First-principles data

## Si on C's site near the interface of nitrided SiO2 on the polar faces of 4H-SiC, 0.7 Å into the 4H-SiC from interface 1, the Si face, (0001), of 4H-SiC against nitrided SiO2, at a site bonded to 4 Si
r²SCAN results
remark: one site in one model; includes a wider rearrangement of the stack; the same calculation in HSE06 missed its lab check
transition level above valence band of 4H-SiC (+1/0): 1.00 eV